Computed values

| Crystal | Space group | Case | Method | Remark | Result |
|---|---|---|---|---|---|
| Sn2Si3C4Ge | Cm | - | rev-vdW-DF2 | - | density of states within about 0.4 eV of the Fermi level 0.098 states/eV per atom |
| fluorite calcium difluoride | - | substitutional sulfur on the fluorine site (S_F), site fraction 1/32 | PBEsol | - | net spin moment of the cell 1 μB; largest spin moment on one atom 0.576 μB |
| zincblende aluminium nitride | - | substitutional selenium on the nitrogen site (Se_N), site fraction 1/27 | PBEsol | doubtful | net spin moment of the cell 0.407 μB; largest spin moment on one atom 0.004 μB |
| elemental bismuth (Bi) | - | slab model of the (0001) surface, around 8 Å in thickness | PBEsol | - | lattice constant a 4.526 Å; mean distance to the nearest neighbour 3.066 Å; height between the outermost atoms 5.562 Å |
| skutterudite cobalt triantimonide | - | neutral antimony on the cobalt site (Sb_Co), Sb-rich limit, 32-atom supercell | SevenNet-0 (machine-learned potential) | - | defect formation energy 1.53 eV |
| Sn3AuPtGe5 | P1 | - | PET-OMat-S (machine-learned potential) | - | energy of formation -0.06 eV/atom |
| titanium monoaluminide (TiAl) | P-6m2 | (11-20) facet, film 8.6 angstroms in thickness | PBE | - | mean distance to the nearest neighbour 2.738 Å; distance between the film's outermost nuclei 7.074 Å; shortest distance between two atoms 2.706 Å |
| zincblende carborundum | - | (110) facet, H-terminated 9.3 Å slab | PBE | - | electron affinity 3.05 eV |
| Al2In3P3As2 | R3m | (11-20) facet, film 4.1 angstroms in thickness | PBE | - | electron affinity 3.61 eV |
| CoNi3Ag4Cu8 | P3m1 | - | PET-OMat-S (machine-learned potential) | - | elastic Debye temperature 320.3 K |
| Y2Lu2S3O3 | C2 | - | MACE-MPA-0 (machine-learned potential) | doubtful: the cell and its end members may not have kept one structure | energy of mixing from YLuO3 and YLuS3 in the R32 structure 152.7 meV/atom |
| ZnGePAs | R3m | - | PBE | - | lattice constant a 3.996 Å; lattice constant c 19.34 Å |
| aluminium oxide (Al2O3) | R3m | (11-20) facet, film 6.0 angstroms in thickness | r²SCAN | - | ionization energy 6.92 eV |
| Sn2ZnNi | P-3m1 | substitutional silver on the zinc site (Ag_Zn), 11.1% Ag-doped, under -2% (0001) epitaxial strain | PBEsol | - | density of states within about 0.4 eV of the Fermi level 0.385 states/eV per atom |
| ordered Cs0.5Rb0.5O | Imm2 | (100) facet, film 10.5 angstroms in thickness | PBEsol | - | electron affinity 1.04 eV |
| Al3Cu2 | Immm | (001) facet, film 20.8 angstroms in thickness | PBEsol | - | work function 4.21 eV |